| Compound | Symmetry | Theory | Enthalpy of mixing ΔH_mix from the Cm end members Bi2Sb2S3Te3 and Bi2Sb2S3Se3 [meV/atom] |
|---|---|---|---|
| Bi2Sb2S3TeSe2 | Cm | DFT-LDA | 5.786 |